alpha-gallium sesquioxide was studied in HSE06 hybrid DFT (remark: doubtful: it includes the strain energy of another functional's geometry), where its energy relative to the C2/m structure equals 28.32 meV/atom. BeCsAs (P-6m2, hexagonal) was studied in r2SCAN meta-GGA, where its energy relative to the C2/m structure equals 115.0 meV/atom. Within HSE06 hybrid DFT, diindium trisulfide (In$_{2}$S$_{3}$) (C2/c, monoclinic) (remark: doubtful: it includes the strain energy of another functional's geometry) is found to have an energy relative to the C2/m structure of 58.46 meV/atom. dilithium peroxide (LiO) (Pnma, orthorhombic) was studied in r2SCAN meta-GGA, where its energy relative to the C2/m structure equals -10.66 meV/atom. aluminum orthoniobate (AlNbO$_{4}$) (P2/c, monoclinic) was studied in B3PW91 (remark: doubtful: it includes the strain energy of another functional's geometry), where its energy relative to the C2/m structure equals 41.79 meV/atom. gallium orthoniobate (GaNbO$_{4}$) (Pnc2, orthorhombic) was studied in optB88-vdW (remark: doubtful: it includes the strain energy of another functional's geometry), where its energy relative to the C2/m structure equals 8.27 meV/atom.